compound, space group, case, theory, remark, result
GaAs, F-43m, "O on As's site at the antiphase boundary on (110), after sliding sideways from the ideal structure, charge +1", HSE06 on r2SCAN geometries (VASP), not checked against measurements; the reference site may not be converged; the charge may not stay on the guest, "E_seg at the site nearest the fault plane, negative for binding 0.371 eV; ΔE_seg (most favorable site near the fault, negative = segregation favored) -0.233 eV"
hexagonal titanium (Ti), P6_3/mmc, W substituting for Ti at the unstable stacking fault for 1/3[-12-10] slip on (10-10), RPBE on r2SCAN geometries, not checked against measurements, "E_seg at the site nearest the fault plane, negative for binding -0.312 eV"
cubic gold (Au), Fm-3m, Mg replacing Au at the coherent twin interface with (111) twin plane, r2SCAN (VASP), not checked against measurements, "E_seg at the site nearest the fault plane, negative for binding -0.003 eV; ΔE_seg (most favorable site near the fault, negative = segregation favored) -0.007 eV"
cubic germanium (Ge), Fd-3m, "S substituting for Ge at an extrinsic stacking fault (ESF) on (111), charge 0", PBEsol on rescaled r2SCAN geometries (VASP), not checked against measurements; the reference site may not be converged; a lower structure may be missing, "E_seg at the site nearest the fault plane, negative for binding -0.130 eV; segregation energy on the site near the fault that is lowest in r2SCAN but not in this method, negative if bound -0.117 eV"
Sc in place of one Co atom 0.9 Å below the Co/Si-terminated CoSi(100) surface, -, Sc relaxes off the site, r2SCAN+rVV10 on rescaled rev-vdW-DF2 geometries, the same calculation in rev-vdW-DF2 missed its lab check on pure metals; the slab may have a lower magnetic state, energy of segregation from the corresponding site 4.3 Å deep to this site (negative if favorable) -2.81 eV
Ru substituting for one Si atom at a depth of 0.4 Å in Sc-terminated ScSi(010), -, axes c < a < b, r2SCAN+rVV10 on rescaled rev-vdW-DF2 geometries, "the same calculation in rev-vdW-DF2 missed its lab check on pure metals; reference state: run without spin, though it may be magnetic", energy of segregation from the corresponding site 5.4 Å deep to this site (negative if favorable) -0.19 eV
substitutional Mg at a top-layer Al site of the Al-terminated NiAl(100) surface, -, -, RPBE on rescaled rev-vdW-DF2 geometries, the same calculation in rev-vdW-DF2 missed its lab check on pure metals, energy of segregation from the corresponding site 5.7 Å deep to this site (negative if favorable) -1.17 eV